At the r2SCAN+rVV10 level, a freestanding sheet of zirconium diiodide [No. 31] (2L) shows a mean distance to the nearest neighbour of 2.938 Å, a height between the outermost atoms of 11.96 Å and a mean spacing of the layers of 7.548 Å.
At the PBE level, platinum(111) (20.6-Å-thick slab) shows a mean distance to the nearest neighbour of 2.799 Å, a distance between the film's outermost nuclei of 18.32 Å and a shortest distance between two atoms of 2.796 Å.